First-principles data

Crystal & Method & Elastic constant C44 [GPa] & Drude plasma energy (mean over directions) [eV] & Resistivity times mean free path, ρλ (mean over directions) [10⁻¹⁶ Ω m²] & Poisson's ratio (Hill average) & Longitudinal speed of sound in a polycrystal [km/s] & Transverse speed of sound in a polycrystal [km/s] & lab value \\
\hline
fcc Cu & DFT-PBEsol & 93.74 & 9.061 & 6.533 & 0.340 & 5.158 & 2.538 & C44 = 75.7 GPa (fcc), plasma energy = 9.3 eV (bulk), Poisson's ratio = 0.326, longitudinal speed of sound = 4.7 km/s (polycrystal, 293 K), transverse speed of sound = 2270 m/s (298 K, rolled) \\